Calculated properties

Within GGA-PBEsol, rhombohedral PbSnSTe in R3m, No. 160 ((0001) in-plane biaxial strain of +2.4%) is found to have a total energy per atom referenced to zero strain of 7.052 meV/atom and a half-trace of the in-plane stress tensor (compression negative) of 1.641 GPa.
Within SevenNet-l3i5 (machine-learned potential), rhombohedral RuCoSi4 in R-3m, No. 166 (remark: without LO-TO splitting) is found to have an ω_max(Γ) of 421 cm-1.
trigonal Hg3ZnS2Se2 in P3m1, No. 156 was studied in GGA-PBEsol, where its density equals 7.219 g/cm^3, its average nearest-neighbor distance equals 2.511 Å, its unit-cell edge length a equals 4.139 Å, its unit-cell parameter c equals 13.79 Å and its average of the 4 shortest interatomic distances from the Hg site equals 2.591 Å.
Within PBE+U, rhombohedral Zn3TlCrO6 in R3m, No. 160 is found to have a volume per atom of 12.8 Å³/atom.
Within r²SCAN, orthorhombic GeSi5 in Imm2, No. 44 (+3.6% shear deformation between [100] and [001]) is found to have a m_e* of 0.28 m₀.
Within r²SCAN, HfZrCrN3 in P3m1 is found to have a magnetic moment per atom of 0.00 μB/atom.
trigonal Zr4Al2CN in P-3m1, No. 164 was studied in PET-OMat-S (machine-learned potential), where its G_H equals 82.96 GPa, its E_VRH equals 203.4 GPa, its elastic tensor component C11 equals 232.9 GPa, its elastic tensor component C12 equals 75.69 GPa, its elastic tensor component C13 equals 67.16 GPa and its elastic tensor component C33 equals 227.3 GPa.
orthorhombic Ba3HfTi2O9 in Amm2, No. 38 (+1% strain applied along the [001] axis) was studied in GGA-PBE, where its total energy per atom referenced to zero strain equals 0.555 meV/atom and its σ (uniaxial, tension positive) equals 1.563 GPa.